First-principles data

[MS2] LaAg2 (I4/mmm): density of states within about 0.2 eV of the Fermi energy = 0.619 states/eV per atom, average Fermi velocity = 4.977 10⁵ m/s